1. monoclinic HfO2 (P2_1/c), tellurium-on-oxygen substitution (TeO), charge -1, spin 1/2, on the O site with 3 Hf at a mean 2.08 Å, about C1 symmetry, nucleus: O with 4 Hf at 2.10 to 2.27 Å, 2.1 Å from the atom with the most spin: DFT-HSE06 principal ¹⁷O hyperfine value (smallest in size) 6.69 MHz, principal ¹⁷O hyperfine value (middle in size) 9.86 MHz, principal ¹⁷O hyperfine value (largest in size) -12.2 MHz, core-polarization part of the isotropic ¹⁷O hyperfine coupling 2.95 MHz
2. reaction Ir(C2H4)2(Cp)* → Ir(cyclo[CCHCHCHCH])(C2H4)2* + H* on Ir(211) precovered with 7.7 CO per nm², 1.82 nm² cell: harmonic transition-state theory on r2SCAN+rVV10//rev-vdW-DF2 (remark: the same calculation in rev-vdW-DF2 missed its lab check on clean surfaces' barriers; the barrier may be far too high, as the top wasn't joined to the reactant; any barrier to entering the layer is left out; no saddle, as the path falls straight to the products; may be too fast, as any rise to the separated fragments isn't counted) log10 of the reaction probability per collision from the gas (300 °C, if the layer doesn't block it) 0.0
3. 4H-CSi, scandium–carbon defect pair (Sc_Si–C_i), on the quasi-cubic site of Si, net spin 0 μB at charge +3 and 1 μB at charge +2: HISS (remark: the same atoms are lower as another defect; one charge is never the lowest (negative U); an unsure charge correction; such values missed their lab check) relaxation energy (charge +3, from the geometry of charge +2) 0.60 eV, Huang Rhys factor (charge +3, from the geometry of charge +2) 8.5, effective phonon energy (charge +3, along the +3/+2 configuration coordinate) 65 meV, relaxation energy (charge +2, from the geometry of charge +3) 0.60 eV, Huang Rhys factor (charge +2, from the geometry of charge +3) 8.5, effective phonon energy (charge +2, along the +3/+2 configuration coordinate) 66 meV
4. SiO2(101) (α-cristobalite, single SiOH: 4.9 nm⁻²), C atom (in C5H14OSbSeSi; bonded to 2 H, O and C) of the adsorbed product of the step O-Sb(OEt)2* + Se(SiMe3)2 → O-Sb(OEt)(Se(SiMe3))* + SiMe3(OEt) (earlier: Sb(OEt)3 binds at O-H and loses OEt as EtOH), coverage 0.61 per nm²: PBEsol ΔSCF on r2SCAN+rVV10 geometries (remark: its lab check passed, but had no case like this; the product may have lower forms; less sure, as electrons probably drifted into a level that the hole pulls down) core-level C 1s binding energy (from the vacuum level of the adsorbate-free surface, calibrated to one measured line) 291.85 eV
5. an N vacancy with added 2 H near the interface of Si3N4 on the polar faces of GaN, 6.0 Å into the GaN from interface 2, the N face, (000-1), of GaN against Si3N4: HISS (remark: one site in one model; its depth differs with its charge; not checked against measurements) binding energy (positive if bound) relative to 2 free H atoms (charge +3 before and after) 7.16 eV, binding energy (positive if bound) relative to 2 free H atoms (charge +2 before and after) 5.10 eV, binding energy (positive if bound) relative to 2 free H atoms (Fermi level at the VBM of GaN) 7.16 eV, binding energy (positive if bound) relative to 2 free H atoms (Fermi level at mid-gap of GaN) 4.54 eV
6. loss of one H atom from adsorbed CH3OH to the Rh(211) surface, leaving CH2OH* and H*, at a CO precoverage of 9.4 per nm², 1.07 nm² cell: harmonic transition-state theory on RPBE//rev-vdW-DF2 (remark: the barrier may be far too high, as the path may not begin at the reactant's lowest pose) log10 of the backward rate constant in s⁻¹ (300 °C, per site at unit coverages) 13.1
7. reactant complex of the gas-phase ligand exchange Co(tmeda)Cl2 + Al(C2H5)3 → Co(tmeda)(C2H5)Cl + Al(C2H5)2Cl, quartet; tmeda: tetramethylethylenediamine: ωB97X-D3(BJ) Al-Cl distance (bond that the reaction forms) 2.41 Å, Al-Cl Mayer bond order (bond that the reaction forms) 0.43
8. Ge4S3Se (P-1), carbon-on-germanium substitution (CGe), an ordered alloy, on the 2i site with 2 S + 1 Se neighbours at a mean 2.47 Å: DD-RSH-CAM (remark: a charge may not be stable) transition level above valence band (-1/-2) 1.32 eV, transition level below conduction band (-1/-2) 0.25 eV
9. gaseous AlMe2Ph, name: dimethyl(phenyl)aluminium: binary-encounter-Bethe (BEB) theory on G0W0 levels//ωB97X-D3(BJ) (remark: not checked against measurements) total electron-impact ionization cross section at 10 eV 0.335 Å², total electron-impact ionization cross section at 12 eV 1.57 Å², total electron-impact ionization cross section at 15 eV 4.39 Å², total electron-impact ionization cross section at 20 eV 9.96 Å², total electron-impact ionization cross section at 30 eV 17.6 Å², total electron-impact ionization cross section at 50 eV 23.3 Å²
10. polar orthorhombic (Pca21) ZrO2 with Er on 6.25% of the cation sites and compensating vacancies on 1.56% of the O sites, (001) film at +2% biaxial strain, one quasi-random Zr30Er2O63 cell, uniform polarization reversal with the polar and spacer layers swapping roles: r2SCAN+rVV10 mean travel of the anions relative to the cations 0.485 Å, effective charge of an anion over its travel -1.88 e
11. Si(100)-2×1 with the dangling bond of every dimer atom saturated by one Cl, etch step Cl(g) → Cl (on the site's own Si), with the surface's Ge-Si parted (the first reaction of Cl• near the Si-Si back bond of (*Ge)(*Si)SiCl2; once the site has reacted with 1 Cl2; Ge in place of one of the site's Si neighbours), 1.18 nm² cell: r2SCAN+rVV10 (remark: this method missed its lab check on barriers; another bond may react more easily; includes the strain of a crowded layer; semilocal DFT tends to lower or remove radicals' barriers; without the halogen atom's spin-orbit coupling) transition-state energy (relative to the separated reactants) -0.34 eV
12. subsurface H interstitial in Al-terminated γ-TiAl(110), indices of the four-atom cell, the most weakly bound atom of an adsorbed layer of 10.2 H atoms/nm² (7 per cell), with the others left on the surface, most stable site up to 2.15 Å deep: rev-vdW-DF2 largest displacement of a host atom (in the cell, from all its H atoms together) 0.08 Å, strain energy of the host lattice (in the cell, from all its H atoms together) 0.12 eV
13. lattice diffusion of Ni in Cu: DFT-r2SCAN (remark: this method missed its lab check) migration barrier of the pair of substitutional Ni and a vacancy on Cu sites 1.14 eV
14. bare (100) face of TiN, Cl atom (in ClGa; bonded to Ga, and to Ti of the surface) of reacted GaCl3 (split into ClGa (on Ti) and 2 × Cl (on Ti)), coverage 0.86 per nm²: PBEsol ΔSCF on r2SCAN+rVV10 geometries (remark: its lab check passed, but had no case like this; other products may be lower) core-level Cl 2p3/2 binding energy (from the Fermi level, calibrated to one measured line) 198.57 eV
15. HfO2 (polar orthorhombic, No. 29) doped with Sr and Nb on 3.12% and 6.25% of the cation sites respectively, stress-free, one quasi-random Hf29Nb2SrO64 cell, uniform polarization reversal with the polar and spacer layers swapping roles: DFT (LDA) (remark: not checked against measurements) energy of the reversed state relative to the start, with the dopants left in place -0.5 meV per formula unit, spontaneous polarization (half the charge switched along c) 57.0 μC/cm²
16. polar o-HfO2 with 12.5% of the cations replaced by Ce, (001) film at -2% biaxial strain, one quasi-random Hf28Ce4O64 cell: DFT-r2SCAN (remark: not checked against measurements) lattice constant a 5.183 Å, lattice constant b 4.983 Å, lattice constant c 5.191 Å
17. clean InAs(111)B-2×2, reaction In(CH3)3(g) → In(CH3)2* + CH3* (dissociative adsorption) at two atoms of one trimer (bare As and bare As), 1.92 nm² cell: RPBE//r2SCAN+rVV10 (remark: r2SCAN+rVV10 missed its lab check on barriers) activation barrier (from the adsorbed state) 0.84 eV, transition-state energy (relative to the separated reactants) 1.13 eV, overall barrier (largest rise from any state to a later one) 1.13 eV
18. V_O + 2 H near the a-HfO2/a-SiO2 interface, 2.0 Å into the amorphous HfO2 from interface 1: DFT-HSE06 (remark: one site in one model; a metastable level; this method missed its lab check) transition level above valence band of amorphous HfO2 (+2/+1) 4.89 eV, transition level above valence band of amorphous HfO2 (+1/0) 2.44 eV
19. clean (111) surface of aluminum, O atom (in C6H5CoO; bonded to C) of the adsorbed product of the step CoCp(CO)2 → Co(C5H5)(CO)* + CO*, coverage 0.91 per nm²: RPBE ΔSCF on r2SCAN+rVV10 geometries (remark: its lab check passed, but had no case like this; the product may have lower forms) core-level O 1s binding energy (from the Fermi level, calibrated to one measured line) 532.35 eV
20. NF3/MgO(100), clean surface, coverage 0.71 per nm², reacted: split into NF (on Mg and O) and 2 × F (on Mg), 2 F-N bonds opened: HSE06-D3//r2SCAN+rVV10 (remark: not checked against measurements; other products may be lower) reactive adsorption energy from the gas (negative if exothermic) -1.15 eV
21. gaseous GaEtCl2, name: dichloro(ethyl)gallium: binary-encounter-Bethe (BEB) theory on G0W0 levels//ωB97X-D3(BJ) (remark: not checked against measurements) total electron-impact ionization cross section at 12 eV 0.198 Å², total electron-impact ionization cross section at 15 eV 2.01 Å², total electron-impact ionization cross section at 20 eV 5.73 Å², total electron-impact ionization cross section at 30 eV 10.7 Å², total electron-impact ionization cross section at 50 eV 14.6 Å², total electron-impact ionization cross section at 70 eV 15.3 Å²
22. substitutional Ti on the Al sublattice at the Σ9 (221)/[1-10] STGB in CsCl-type RuAl, one solute atom per 0.80 nm²: DFT-r2SCAN (remark: not checked against measurements) segregation energy from a substitutional site in bulk RuAl (negative if bound) (most stable site) 0.05 eV
23. AsGa, copper–hydrogen defect pair (Cu_Ga–H_i), net spin 1 μB at charge 0 and 0 μB at charge -1: DD-r2SCAN (remark: such values missed their lab check) emission width at 0 K (electron capture at charge 0) 0.09 eV, emission width at 0 K (hole capture at charge -1) 0.08 eV
24. the reaction Ni(iPr-dad)2* → Ni(iPr-dad)* + iPr-dad* on Ni(111), iPr-dad: 1,4-diisopropyl-1,4-diazabutadiene: RPBE//rev-vdW-DF2 (remark: the barrier may be far too high, as the path may not begin at the reactant's lowest pose; DFT didn't follow the whole path) energy of the transition state relative to the gas-phase reactant 2.36 eV
25. one Zr atom on free-standing monolayer 1T-PtSe2 with one Pt vacancy, where it lands from below: r2SCAN+rVV10 (remark: this method missed its lab check; the atom pulls one of the sheet's from its place) height above the sheet's mid-plane -1.41 Å
26. amorphous InZnO_x (In/Zn = 1/5), O atom (bonded to 1 In and 3 Zn; 2.68 Å from the defect) at interstitial H (charge +1; as a hydroxyl; nearest metals Zn at 2.4 Å, Zn at 2.5 Å, Zn at 2.5 Å, Zn at 2.6 Å and Zn at 2.6 Å): HSE06 on r2SCAN geometries (remark: such values missed their lab check; a learned potential made the glass; includes a lasting rearrangement of the glass) quadrupole coupling C_Q of ¹⁷O 4.46 MHz
27. a free-standing (100) film of 8 cation layers cut from tetragonal (P42/nmc) Hf0.5Zr0.5O2, indexed on a 3.6 × 3.6 × 5.2 Å cell, Hf and Zr in alternate planes, with 3 HF taken up on each face per 37 Å² cell: LDA on r2SCAN+rVV10 geometries (remark: not checked against measurements; it may have no barrier to the lower form; only metastable) surface energy (mean of both faces, relative to the crystal and free HF at 0 K) -1.04 J/m², energy relative to the bulk monoclinic (P21/c) phase and free HF at 0 K -217.3 meV per cation
28. bixbyite In2O3, cadmium-on-indium substitution (CdIn), C2-symmetric In site, charge -1, no free-carrier scattering, 1e20 defects/cm³, 300 K, relaxation-time approximation: PBEsol (partly with r2SCAN force constants) + T-matrix and Boltzmann transport (remark: the same calculation in r2SCAN missed its lab check on dopants that give free carriers; the defect's scattering is probably a little low) phonon frequency (below which 50% of the heat is carried) 1.5 THz, phonon mean free path (below which 50% of the heat is carried) 130 nm
29. the reactant complex of the gas-phase protolysis SiF4 + HN(CH3)2 → SiF3N(CH3)2 + HF, singlet: PW6B95-D3(BJ)//ωB97X-D3(BJ) (remark: not checked against measurements) enthalpy at 298 K relative to the separated reactants -54.2 kJ/mol
30. wurtzite AlN (P63mc), Hf on Al's site next to a vacancy of N, net spin 2 μB at charge 0 and 1 μB at charge -1: DFT-r2SCAN (remark: from an extrapolated curve; such barriers missed their lab check, and real ones can be far lower) classical capture barrier from the configuration-coordinate curves (electron capture at charge 0) 0.10 eV
31. O dangling bond (backed by one Si) near the interface of SiO2 on Si0.75Ge0.25(110) strained to Si, 5.7 Å into the amorphous SiO2 from interface 1, total charge 0, reaction: O-H → bare O + H on a nearby anion: RPBE + transition-state theory with a kT/h prefactor (remark: one path at one site in one model; not checked against measurements) log10 of the zero-point-corrected forward rate per second (at 125 °C) -15.8, log10 of the zero-point-corrected forward rate per second (at 400 °C) -3.8
32. InP (P6_3mc), wurtzite structure, in tension along [2-1-10], other stresses relaxed: DFT-r2SCAN volume change (at 1% tensile strain) 0.5 %, volume change (at 2.5% tensile strain) 1.1 %, volume change (at 5% tensile strain) 2.1 %, volume change (at 7.5% tensile strain) 2.9 %, volume change (at 10% tensile strain) 3.7 %, volume change (at 12.5% tensile strain) 4.2 %